Calculated properties

CaAuInGa intermetallic [#12] | r²SCAN | gold electric field gradient (V_zz): -8.33 ×10²¹ V/m² | gold electric field gradient (EFG) asymmetry parameter: 0.94
B1 lead sulfide, Cr_i center | HSE (remark: further charges may be stable) | (2+/1+) charge transition level above the VBM: 0.36 eV | (2+/1+) charge transition level below the CBM: 0.44 eV